DFT results

ZnSe (F-43m) with As on 6.25% of the Se sites (1.4×10²¹ cm⁻³) (periodic array of neutral dopants, at the undoped r2SCAN lattice, no spin-orbit coupling) was studied in HSE06 on r2SCAN geometries (remark: this method missed its lab check; the mass is rough, as the band is strongly mixed), where its optical effective mass of the valence-band holes equals 0.665 m_e and its bare free-carrier plasmon energy equals 1.69 eV.
Cd-doped AlSb (F-43m, 2.7×10²⁰ cm⁻³, 1.56% of Al sites substituted) (periodically repeated neutral impurity, at the pure host's r2SCAN+rVV10 lattice constants, SOC not included) was studied in TASK on r2SCAN geometries (remark: the same calculation in HSE06 missed its lab check), where its optical effective mass of the valence-band holes equals 0.434 m_e and its bare free-carrier plasmon energy equals 0.922 eV.
Sn-doped InAs (F-43m, 5.6×10²⁰ cm⁻³, 3.12% of As sites substituted) (periodically repeated neutral impurity, at the pure host's r2SCAN+rVV10 lattice constants, SOC not included) was studied in HSE06 on r2SCAN geometries (remark: this method missed its lab check; the mass is rough, as the band is strongly mixed), where its optical effective mass of the valence-band holes equals 0.445 m_e and its bare free-carrier plasmon energy equals 1.31 eV.
GaAs (F-43m) with Ca on 6.25% of the Ga sites (1.4×10²¹ cm⁻³) (periodic array of neutral dopants, at the undoped r2SCAN lattice, no spin-orbit coupling) was studied in LAK on r2SCAN geometries (remark: the same calculation in HSE06 missed its lab check; the mass is rough, as the band is strongly mixed), where its optical effective mass of the valence-band holes equals 0.731 m_e and its bare free-carrier plasmon energy equals 1.61 eV.
Zn-doped AlSb (F-43m, 5.4×10²⁰ cm⁻³, 3.12% of Al sites substituted) (periodically repeated neutral impurity, at the pure host's r2SCAN+rVV10 lattice constants, SOC not included) was studied in r²SCAN (remark: the same calculation in HSE06 missed its lab check), where its optical effective mass of the valence-band holes equals 0.419 m_e and its bare free-carrier plasmon energy equals 1.33 eV.
Within LAK on r2SCAN geometries, Si3Ge (P-4m2) with Be on 6.25% of the Ge sites (7.5×10²⁰ cm⁻³) (ordered alloy, periodic array of neutral dopants, at the undoped r2SCAN lattice, no spin-orbit coupling) (remark: the same calculation in HSE06 missed its lab check) is found to have an optical effective mass of the valence-band holes of 0.397 m_e and a bare free-carrier plasmon energy of 2.29 eV.
Within r2SCAN on r2SCAN+rVV10 geometries, Nb-doped 2H-MoS2 (P63/mmc) with 3.12% of Mo sites substituted (5.8×10²⁰ cm⁻³) (layered bulk crystal, periodic neutral dopants, pristine r2SCAN+rVV10 cell, no SOC) (remark: the same calculation in HSE06 missed its lab check) is found to have an optical effective mass of the valence-band holes of 0.863 m_e and a bare free-carrier plasmon energy of 0.960 eV.
zinc-doped germanium (Fd-3m) with a substitutional dopant concentration of 6.8×10²⁰ cm⁻³ (1.56 at.%) (periodically repeated neutral dopants, lattice constants fixed at the undoped r2SCAN values, no SOC, L-point conduction band edge) was studied in r²SCAN (remark: the same calculation in HSE06 missed its lab check), where its optical effective mass of the valence-band holes equals 0.319 m_e and its bare free-carrier plasmon energy equals 2.43 eV.